First-principles data

We ran HSE06 hybrid DFT on Fe3O4 (Cmcm) and found that its optical permittivity ε_opt is 7.10, its index of refraction is 2.66, its linear birefringence is 0.379, its normal-incidence reflectance below the band gap is 0.206 and its optical polarizability is 11.1 Å³ per formula unit. Experimentally, Fe3O4 (inverse spinel, Fd-3m) has a refractive index of 2.42. We ran HSE06 + spin-orbit coupling on Ga4GeSb2Te (I-42m) and found that its S_undoped(600 K) with DOS scattering is -410 μV K⁻¹ and its S_undoped(900 K) with DOS scattering is -302 μV K⁻¹. When Bi3ScS6 (R-3) is calculated with r2SCAN+rVV10, the pressure coefficient of the highest-frequency mode is 3.4 cm-1/GPa, the mode Grüneisen parameter of the highest-frequency phonon is 0.57, the minimum mode Grüneisen parameter for frequencies at or above 50 cm-1 is 0.3 and the bulk modulus of elasticity is 55 GPa. We ran r2SCAN+rVV10 and r2SCAN on Mg2Sn2AsP3 (C2) and found that its frequency of the most intense Raman mode is 209 cm^-1, its percentage contribution of the strongest mode to the total integrated Raman intensity is 14, its scattering efficiency of the strongest Raman line is 890 ×10⁻⁹ per cm per sr, its Raman efficiency (total) is 6400 ×10⁻⁹ per cm per sr and its average ion-clamped dielectric constant is 8.45.